RPBE on r²SCAN geometries gives Ta diffusion by exchange with a vacancy in hexagonal palladium silicide in P-62m, hexagonal (substitutional on the Pd site, paired with V_Pd) (remark: not checked against measurements; activation energies built on it missed their lab check) a diffusion barrier along [001] of 1.43 eV, an upper limit on the migration energy for diffusion in all three dimensions of 1.67 eV and an E<sub>saddle</sub>,max (solute hops) − E<sub>min</sub> (solute–vacancy pair) of 1.43 eV.